{"formula": "Ca4Mg2Pd5AuAs8", "sg": "P-42m", "case": "far pair", "xc": "r²SCAN", "mean density of states in a window of roughly ±0.4 eV centred on EF [states/eV per atom]": 0.337, "binding energy Eb of the defect pair (negative for attraction) [eV]": 0.012}
{"formula": "Zr4Co7Ge6", "sg": "Im-3m", "case": "neutral vacancy on the cobalt sublattice (6-fold site), 34-atom cell", "xc": "GGA-PBEsol", "mean density of states in a window of roughly ±0.4 eV centred on EF [states/eV per atom]": 0.575}
{"formula": "BiNbO4", "sg": "Cmc21", "case": "(110) surface, 7.6 Å film", "xc": "GGA-PBEsol", "ionization potential (IP) [eV]": 6.71}
{"formula": "TiV3", "sg": "Fm-3m", "case": "substitutional hafnium on the titanium site, 1 in 8", "xc": "GGA-PBEsol", "mean density of states in a window of roughly ±0.4 eV centred on EF [states/eV per atom]": 1.748}
{"formula": "(110) RhPtNi2 surface", "sg": "P4mm", "case": "3.8 Å film", "xc": "GGA-PBEsol", "mean density of states in a window of roughly ±0.2 eV centred on EF [states/eV per atom]": 2.054, "spin polarization ratio near the Fermi energy [%]": -29.25, "largest local magnetic moment (spin contribution) [μB]": 0.783}
{"formula": "Ti4AgC3", "sg": "P63/mmc", "case": "Cu substituting for Ag, 16.7% Cu", "xc": "r²SCAN+SOC", "mean density of states in a window of roughly ±0.4 eV centred on EF [states/eV per atom]": 0.433}
{"formula": "VMoAs4", "sg": "Cm", "case": "substitutional phosphorus on the arsenic site (next to 3 As, 2 Mo and 1 V), 1 in 24", "xc": "GGA-PBEsol", "mean density of states in a window of roughly ±0.4 eV centred on EF [states/eV per atom]": 0.443}
{"formula": "CdAl4P4Se", "sg": "R3m", "case": "substitutional antimony on the selenium site, 1 in 4", "xc": "vdW-DF2", "remark": "doubtful: the moment doesn't fit the electron count, so bands are partly filled on this k-mesh", "M_tot per cell [μB]": 0.557, "largest local magnetic moment (spin contribution) [μB]": 0.128}
{"formula": "(010) YRhGa surface", "sg": "Pnma", "case": "8.5 Å film", "xc": "r²SCAN+SOC", "work function φ [eV]": 3.75}
{"formula": "rhombohedral aluminum carbide", "case": "substitutional selenium on the carbon site (5-fold site), 1 in 27", "xc": "DFT-LDA", "remark": "doubtful: it includes the strain energy of another functional's geometry", "energy of substitution [eV]": 2.78}
{"formula": "SnSi6", "sg": "C2/m", "case": "neutral vacancy on the silicon sublattice (site 2 of 6), 42-atom cell", "xc": "optB88-vdW", "calculated energy of the lowest unoccupied state relative to the highest occupied state [eV]": 0.000}
{"formula": "Cu6SbAsSe8", "sg": "Amm2", "xc": "r²SCAN", "E_form [eV atom⁻¹]": -0.16}